compound  system  theory  remark  result
amorphous Si3N4 with 4.3 NH2 and 4.3 NH per nm², carrying the product of Mo(C6H6)2 → Mo(C6H6)* + C6H6  reaction Mo(C6H6)* + H2 → MoH(C6H6·H)*, 1.16 nm² supercell, gas pressure 10 Pa  transition-state theory on r²SCAN+rVV10  not checked against measurements; a lower path may exist; includes a rearrangement of the surface; its edge-sharing tetrahedra may be unusually reactive; its electronic state is in doubt; one patch of a glass that a learned potential made; the adsorbed molecule has a nearly broken bond; the precursor's own reaction is doubtful; the product can fall back, so it assumes a further step that takes 1 s; the slab has a lower form; with estimated vibrations  log10 of the net rate per site in s⁻¹ at 150 °C, for this reaction in the absence of competing ones -12.5; log10 of the net rate per site in s⁻¹ at 250 °C, for this reaction in the absence of competing ones -12.1; log10 of the net rate per site in s⁻¹ at 350 °C, for this reaction in the absence of competing ones -11.8; log10 of the net rate per site in s⁻¹ at 450 °C, for this reaction in the absence of competing ones -11.6
Ru(0001)-(2×2)-O (0.25 ML, hcp sites)  reaction Ru(tmm)(CO)3 → Ru(tmm)(CO)2* + CO* (Ru(tmm)(CO)3 = tricarbonyl(trimethylenemethane)ruthenium), 1.01 nm² supercell, gas pressure 10 Pa  transition-state theory on optB88-vdW//r²SCAN+rVV10  r2SCAN+rVV10 missed its lab check on sticking probabilities; the product can fall back, so it assumes a further step that takes 1 s  log10 of the net rate per site in s⁻¹ at 150 °C, for this reaction in the absence of competing ones 2.9; log10 of the net rate per site in s⁻¹ at 250 °C, for this reaction in the absence of competing ones 2.6; log10 of the net rate per site in s⁻¹ at 350 °C, for this reaction in the absence of competing ones 2.3; log10 of the net rate per site in s⁻¹ at 450 °C, for this reaction in the absence of competing ones 2.0
a-Al₂O₃ (7.2 OH/nm²)  reaction OH* + FC6H4NH2 → C6H5FN* + H2O, 1.11 nm² supercell, gas pressure 10 Pa  transition-state theory on HSE06-D3(BJ)//r²SCAN+rVV10  r2SCAN+rVV10 missed its lab check on sticking probabilities; one patch of a glass that a learned potential made; the slab has a lower form  log10 of the net rate per site in s⁻¹ at 150 °C, for this reaction in the absence of competing ones -4.7; log10 of the net rate per site in s⁻¹ at 250 °C, for this reaction in the absence of competing ones -2.5; log10 of the net rate per site in s⁻¹ at 350 °C, for this reaction in the absence of competing ones -2.3; log10 of the net rate per site in s⁻¹ at 450 °C, for this reaction in the absence of competing ones -2.3
bare (110) face of tungsten  reaction HfCp(NMe2)3 → C11H22HfN3* + H* (by C-H scission; HfCp(NMe2)3 = (cyclopentadienyl)tris(dimethylamido)hafnium) at a full inhibitor layer of trimethoxy(phenyl)silane (bound by SiPh(OMe)3 → SiC9H13O3* + ½ H2; 1.3 per nm²), less one molecule per cell,, 1.48 nm² supercell, gas pressure 10 Pa  transition-state theory on r²SCAN+rVV10  not checked against measurements; a spectator ligand has slipped on or left its metal; an unconfirmed saddle; assumes that the H is carried off; with estimated vibrations  log10 of the net rate per site in s⁻¹ at 150 °C, for this reaction in the absence of competing ones 4.1; log10 of the net rate per site in s⁻¹ at 250 °C, for this reaction in the absence of competing ones 4.1; log10 of the net rate per site in s⁻¹ at 350 °C, for this reaction in the absence of competing ones 4.0
a-SiO₂ (4.1 OH/nm²)  reaction O-H* + SiH3Cl → O-SiH3* + HCl, 1.45 nm² supercell, gas pressure 10 Pa  transition-state theory on r²SCAN+rVV10  this method missed its lab check on sticking probabilities; one patch of a glass that a learned potential made; the adsorbed and transition states count from slightly different forms of the surface; the reference surface relaxed to a lower form; the slab has a lower form  log10 of the net rate per site in s⁻¹ at 150 °C, for this reaction in the absence of competing ones -5.6; log10 of the net rate per site in s⁻¹ at 250 °C, for this reaction in the absence of competing ones -4.5; log10 of the net rate per site in s⁻¹ at 350 °C, for this reaction in the absence of competing ones -3.7; log10 of the net rate per site in s⁻¹ at 450 °C, for this reaction in the absence of competing ones -3.1
H-passivated Si(100)-2×1 with each dimer atom bonded to one H  reaction Ge2H6 → GeH2(GeH3)* + H* (opening one of the surface's Si-Si bonds), 1.18 nm² supercell, gas pressure 10 Pa  transition-state theory on rev-vdW-DF2//r²SCAN+rVV10  this method missed its lab check on sticking probabilities  log10 of the net rate per site in s⁻¹ at 150 °C, for this reaction in the absence of competing ones -20.1; log10 of the net rate per site in s⁻¹ at 250 °C, for this reaction in the absence of competing ones -16.1; log10 of the net rate per site in s⁻¹ at 350 °C, for this reaction in the absence of competing ones -13.4; log10 of the net rate per site in s⁻¹ at 450 °C, for this reaction in the absence of competing ones -11.3
Cu₂O(100) surface bearing 5.6 bridging OH groups per nm², representing the native oxide of copper  reaction C4H12NOSi* + H2 → C4H13NOSi + H* at a full inhibitor layer of bis(dimethylamino)dimethylsilane (bound by SiMe2(NMe2)2 + H* → SiC4H12N* + C2H7N; 1.4 per nm²), 1.43 nm² supercell, gas pressure 10 Pa  transition-state theory on r²SCAN+rVV10  this method missed its lab check on layers' densities and losses  log10 of the net rate per site in s⁻¹ at 150 °C, for this reaction in the absence of competing ones -7.9; log10 of the net rate per site in s⁻¹ at 250 °C, for this reaction in the absence of competing ones -5.9; log10 of the net rate per site in s⁻¹ at 350 °C, for this reaction in the absence of competing ones -4.6; log10 of the net rate per site in s⁻¹ at 450 °C, for this reaction in the absence of competing ones -3.6
bare (111) face of copper  reaction MoO2Cl2 → MoO2Cl* + Cl* at a full inhibitor layer of pyridine (bound by pyridine → C5H4N* + ½ H2; 4.7 per nm²), less one molecule per cell,, 1.48 nm² supercell, gas pressure 10 Pa  transition-state theory on optB88-vdW//r²SCAN+rVV10  not checked against measurements; the inhibitors move aside, over an unknown barrier; the product can fall back, so it assumes a further step that takes 1 s; with estimated vibrations  log10 of the net rate per site in s⁻¹ at 250 °C, for this reaction in the absence of competing ones 1.4; log10 of the net rate per site in s⁻¹ at 400 °C, for this reaction in the absence of competing ones -1.8; log10 of the net rate per site in s⁻¹ at 550 °C, for this reaction in the absence of competing ones -3.7